Computed values

1. SrCuO6I (space group P312), +0.75% uniaxial strain along [1-100]: PBEsol+DMFT highest long-lived on-site d-electron moment in the paramagnetic (PM) phase 1.574 μB, largest instantaneous d-shell moment m_inst 1.666 μB
2. Rh2RuLaB (space group No. 123): r2SCAN phonon contribution to the basal-plane electrical resistivity at 300 K 22.30 uOhm cm, ρph(300 K) along c 18.96 uOhm cm, electron-phonon interaction constant lambda 0.440, electron mean free path λ (300 K) 8.683 nm
3. Nb3Ta2CN4 (space group No. 187): PBEsol unit cell dimension a 2.950 Å, lattice parameter c 14.28 Å, theoretical density 10.94 g/cm^3, average nearest-neighbor distance 2.213 Å
4. Ba2LaLuPd4P4 (space group C2/m): MACE-MPA-0 (machine-learned potential) polycrystalline shear modulus in the Voigt-Reuss-Hill approximation 30.09 GPa, Young's modulus E in the Hill approximation 80.26 GPa, maximum phonon frequency at Γ (simulation cell) 281.5 cm-1, alloy formation enthalpy from the P-3m1 parent compounds BaLaPd2P2 and BaLuPd2P2 9.792 meV/atom, ν_VRH 0.334, polycrystalline longitudinal sound velocity 4.113 km/s
5. FrRuCl4F2 (space group P-1): HSE06 (remark: not the ground state) net magnetic moment μ 0.38 Bohr magnetons per atom
6. Sn2BaTe3 (space group No. 164): AM05 CBM effective mass 0.17 m0
7. LuScTa2O8 (space group C2): HSE06 theoretical lowest direct bandgap 5.655 eV
8. GaMnLa (space group No. 129): HSE06 (remark: not the ground state; doubtful; without LO-TO splitting) highest optical phonon frequency at Γ 185 cm-1
9. BiZr2NaTe2 (space group No. 166), P = 4.5 GPa: PBEsol volume 25.2 Å³ per atom
10. AlSc3GaN5 (space group No. 1): PET-MAD-S 1.6 (machine-learned potential) vt (polycrystal) 3.843 km/s, ΘD (elastic) 547.0 K
11. W3PN2 (space group R32): vdW-DF3-opt2 (remark: doubtful: it includes the strain energy of another functional's geometry) enthalpy of formation -0.09 eV per atom
12. CoZnTi4N2 (space group No. 38): PET-OMat-S (machine-learned potential) (remark: without LO-TO splitting) highest optical phonon frequency at Γ 598 cm-1